The point defect Co_Al in orthorhombic Al1 Hf3 N1 [Cmcm] (on 1 of 6 sublattice sites) was studied in PBEsol, where its substitution energy equals 0.61 eV.
Within r2SCAN, the point defect V_P (q = 0) (site 6 of 7) in monoclinic B3 Ga4 P7 [Cm] (42-atom simulation cell) is found to have a total spin moment per cell of 1 μB and a maximum spin magnetic moment on a single atom of 0.330 μB.
O1-NiO2 [P-3m1] was studied in RS-DDH, where its theoretical widest band gap in the vicinity of the Fermi level equals 2.209 eV and its theoretical electronic gap between occupied and empty levels equals 2.209 eV.
Within r2SCAN, trigonal Nb1 S6 Se2 W3 [P3m1] is found to have a density of states N(E) averaged over approximately EF ± 0.4 eV of 0.201 states/eV per atom.
Within r2SCAN, the point defect V_Se (q = 0) in orthorhombic ordered PbSe₀.₅Te₀.₅ [Pmm2] (32-atom cell, chemical potentials of the pure elements) is found to have an E_f of 2.41 eV.
rhombohedral Pd3 Rh1 Te6 [R3] was studied in HSE06, where its density of states N(E) averaged over approximately EF ± 0.4 eV equals 0.442 states/eV per atom.
tetragonal As1 Pd5 V1 [P4/mmm] was studied in PBEsol+DMFT, where its largest long-lived d-shell local moment in the paramagnetic state equals 2.334 μB and its maximum short-time (τ = 0) d-shell moment equals 2.742 μB.
ScAgZn2 [Fm-3m] was studied in r²SCAN+SOC (remark: doubtful: it includes the strain energy of another functional's geometry), where its ΔEf equals -0.29 eV/atom.
Within optB88-vdW, the (10-10) surface plane of hexagonal Au2 Ca1 In1 [P6₃/mmc] (thickness t = 8.1 Å) is found to have an electron work function of 4.05 eV.
The (11-20) surface of Cr2GaN [R3m] (4.2 Å film) was studied in r2SCAN (remark: doubtful), where its magnetization M equals 0.69 μ_B/atom.
The point defect Vac_V (q = 0) in tetragonal Ir3 V2 Zn1 [P4/mmm] (24-atom cell, chemical potentials of the pure elements) was studied in optB88-vdW (remark: doubtful: it includes the strain energy of another functional's geometry), where its E_f equals 2.13 eV.
Within PET-MAD-S 1.6+D3(BJ) (machine-learned potential), tetragonal H₄NBr is found to have an elastic stiffness constant C44 of 13.95 GPa and a Poisson's ratio (Voigt–Reuss–Hill average) of 0.185.
tetragonal Hf1 Pt4 Sb4 Zr2 [I-42m] was studied in PBEsol, where its theoretical widest band gap in the vicinity of the Fermi level equals 0.838 eV and its theoretical electronic gap between occupied and empty levels equals 0.838 eV.
BaZn2AlGe [I4mm] was studied in LDA, where its density of states N(E) averaged over approximately EF ± 0.2 eV equals 0.323 states/eV per atom.
Within HSE06, Au substituting for Pd in La2Ir3PdAl4 [P-4m2] (1 in 4) is found to have a substitution energy of 1.01 eV.
The (010) surface plane of orthorhombic Fe1 Ge1 Mn1 [Pmmn] (thickness t = 3.8 Å) was studied in PBEsol, where its magnetization M equals 1.79 μ_B/atom.
The (110) surface plane of orthorhombic C1 Cr3 N1 [Cmcm] (thickness t = 5.3 Å) was studied in HISS, where its electron work function equals 3.80 eV.
Within evGW@r²SCAN, the point defect Sn_Si in sinoite (disilicon dinitride oxide) (on 1 of 16 sublattice sites) is found to have a theoretical widest band gap in the vicinity of the Fermi level of 7.112 eV and a theoretical electronic gap between occupied and empty levels of 7.112 eV.
Within r2SCAN, hexagonal B6 Mg1 Sc2 [P6/mmm] is found to have a density of states N(E) averaged over approximately EF ± 0.4 eV of 0.209 states/eV per atom, a GH of 183.4 GPa, an E_VRH of 411.7 GPa, an elastic stiffness constant C11 of 496.7 GPa, an elastic stiffness constant C12 of 53.39 GPa and an elastic stiffness constant C13 of 40.86 GPa.
Within TASK, the (100) surface plane of tetragonal Ca1 Ru1 Sn1 [P4/nmm] (thickness t = 9.0 Å) is found to have a theoretical band-gap energy of 0.00 eV.
Within r²SCAN+rVV10, a neutral W interstitial in W2TiMoSe8 [Pmm2] (24-atom cell) (remark: doubtful: the cells may differ in a second way, such as a distortion that only some of them made, so their differences needn't come from the stated change) is found to have a density of states N(E) averaged over approximately EF ± 0.4 eV of 0.354 states/eV per atom.
Within r²SCAN+SOC, the point defect In_Hg (site 3 of 3) in triclinic Be1 Hg3 S4 [P1] (on 1 of 12 sublattice sites) (remark: doubtful: it includes the strain energy of another functional's geometry) is found to have a substitution energy of -0.54 eV.
The (010) surface plane of monoclinic Ge3 Se4 [C2/m] (thickness t = 9.3 Å) was studied in r2SCAN, where its avg. NN distance rNN equals 2.514 Å, its slab thickness d between the centres of the outermost atoms equals 7.717 Å and its shortest interatomic distance equals 2.405 Å.
Within PBEsol, tetragonal B1 In1 N2 [I-42d] (remark: without LO-TO splitting) is found to have an ω_max(Γ) of 825 cm-1.